The reaction O-MoCl4* + H2O2 → O-MoCl3(OOH)* + HCl (co-reactant's ligand exchange; following O-H* + MoCl5 → O-MoCl4* + HCl; the grafted Mo is bonded to one O of the surface) on SiO2(101) surface (α-cristobalite) bearing 4.9 OH/nm² as single silanols (surface cell area 1.63 nm²) was studied in transition-state theory on r2SCAN+rVV10 (remark: this method missed its lab check on barriers; a lower path may exist; the products lie above the transition state; the saddle may be that of another motion), where its log10 of the rate constant of crossing the barrier in s⁻¹ (from the adsorbed state, 400 °C) equals 8.3.